{"formula": "reaction Ir(CH₂CHCH₂)* + O* → Ir(CH₂CHCH)* + OH* on the Ir(100) surface", "xc": "RPBE//rev-vdW-DF2", "barrier height from the separately adsorbed reactants [eV]": 0.84}